DFT results

At the HSE level, CuInNb$_4$ (I422, No. 97) shows a bulk modulus of 170 GPa.